compound & symmetry & method & remark & heat of formation [eV/atom] \\
\hline
NbP & I41md & SevenNet-0 (machine-learned potential) & - & -0.96 \\
In$_2$PSb & P3m1 & PET-OMAD-S (machine-learned potential) & - & -0.08 \\
Pt2NiTe3 & C2/m & PBEsol & doubtful & -0.21 \\
Si$_5$GeN$_8$ & R$\bar{3}$m & TPSS & doubtful: it includes the strain energy of another functional's geometry & -0.84 \\